WRuCN (I41md, tetragonal) | DFT-r2SCAN | average volume per atom 10.7 Å^3/atom
Al6Co4NbTa (I4/mmm, tetragonal), biaxial ε_∥ = +1%, (100) plane | optB88-vdW | density of states N(E) averaged over approximately E_F ± 0.4 eV 0.528 states/eV per atom
SnInPd (P42/mmc, tetragonal) | DFT (LDA) (remark: without LO-TO splitting) | highest-frequency Γ mode without LO–TO splitting 180 cm^-1
MgCdZn3Se5 (Imm2) | DFT-PBEsol (remark: doubtful) | static ε_r 9.9
Zr2PtH2 (I4/mmm) | SevenNet-0 (machine-learned potential) | bulk elastic modulus 151 GPa
TiCu2Ge (P4/mmm) | DFT-r2SCAN | density of states N(E) averaged over approximately E_F ± 0.2 eV 0.570 states/eV per atom | average electron speed at the Fermi level 3.681 10⁵ m/s | free-carrier plasma energy averaged over all directions 4.333 eV | ω_p (basal plane) 4.596 eV | ħω_p,c 3.753 eV | direction-averaged ρλ 12.16 10⁻¹⁶ Ω m²
Mo7Ti (Cmmm, orthorhombic) | vdW-DF2 | density of states N(E) averaged over approximately E_F ± 0.2 eV 0.543 states/eV per atom
PtSrSb (P-6m2, hexagonal) | DFT-HSE06 | computed electronic band gap 0.00 eV
Sn8S3SeTe4 (R-3m, rhombohedral) | DFT-PBEsol | average volume per atom 27.4 Å^3/atom
CdN6 (C2, monoclinic), -2.4% strain applied along the [100] axis | DD-r2SCANH | computed electronic band gap 4.75 eV
Al3InP3As (Amm2, orthorhombic), at 1 GPa | DFT-r2SCAN | a 3.956 angstrom | lattice parameter b 7.944 angstrom | cell parameter along the c axis 11.20 angstrom | density ρ 3.430 g/cm³ | mean distance to the closest neighbouring atom 2.403 angstrom | shortest As–neighbor distance in the first coordination shell 2.403 angstrom
TlZnAs3O6 (R3, rhombohedral) | DFT-PBEsol | Hill-averaged shear modulus G_H 7.82 GPa | Young's modulus (Voigt–Reuss–Hill average) 21.17 GPa | C11 32.44 GPa | C12 14.22 GPa | C13 21.52 GPa